Calculated properties

ZrGe2O6 (#162)
functional: r²SCAN+rVV10
energy of formation: -2.51 eV per atom

AuPb4 (#68)
functional: r²SCAN, with independent particles
film's extinction coefficient k at 193 nm: 1.83
film's refractive index n at 193 nm: 0.57